DFT results

## CO₂* → CO* + O* on Mo(110) with 10.7 × 10¹⁴ O atoms/cm² present beforehand, cell cross-section 1.12 nm^2
RPBE//rev-vdW-DF2 results
remark: the layer has a lower arrangement that the search missed; any barrier to entering the layer is left out
E_a,app (from the gas-phase reactant): 0.70 eV

## reaction Rh(acac)3* → Rh(CH3C(O)CHC(CH2)O)(acac)2* + H* on Rh(111) precovered with 23.5 B per nm², 1.57 nm² cell, acac: acetylacetonate
r2SCAN+rVV10//rev-vdW-DF2 results
remark: the same calculation in rev-vdW-DF2 missed its lab check on clean surfaces' barriers; the layer has a lower arrangement that the search missed; the surface itself rearranges; the search may have missed a lower arrangement of the layer; the slab's lower magnetic state isn't used
E_a,app (from the gas-phase reactant): -0.74 eV

## the reaction SiH3Cl* → SiH3* + Cl* on Si-terminated tetragonal MoSi2(112) precovered with 16.9 Si per nm², 1.24 nm² cell
r2SCAN+rVV10//rev-vdW-DF2 results
remark: the same calculation in rev-vdW-DF2 missed its lab check on clean surfaces' barriers; the layer has a lower arrangement that the search missed; the surface itself rearranges; counts from the reactant's rearranged layer
E_a,app (from the gas-phase reactant): 0.26 eV

## the reaction HCOOH* → HCO* + OH* on Ru(0001) precovered with 1.3 (EtCp) per nm², 1.59 nm² cell
rev-vdW-DF2 results
remark: this method missed its lab check on clean surfaces' barriers; any barrier to entering the layer is left out
E_a,app (from the gas-phase reactant): -0.57 eV

## AlHCl₂(a) → AlCl₂(a) + H(a) on the Ir(111) facet
rev-vdW-DF2 results
remark: this method missed its lab check
E_a,app (from the gas-phase reactant): -2.91 eV

## the reaction SiH3N(C(CH3)(NCH3))(CH3)* → SiH2N(C(CH3)(NCH3))(CH3)* + H* on Cu(111)
RPBE//rev-vdW-DF2 results
remark: it probably has a faster way to split
E_a,app (from the gas-phase reactant): 0.84 eV

## the reaction SiH4* → SiH3* + H* on Si-terminated C54-TiSi2(111) precovered with 10.3 Cl per nm², 1.36 nm² cell
r2SCAN+rVV10//rev-vdW-DF2 results
remark: the same calculation in rev-vdW-DF2 missed its lab check on clean surfaces' barriers; the layer has a lower arrangement that the search missed; the surface itself rearranges; counts from the reactant's rearranged layer; the top may be too high, as its layer is in a higher form than the reactant's; may include a further rebuilding of the surface
E_a,app (from the gas-phase reactant): 0.75 eV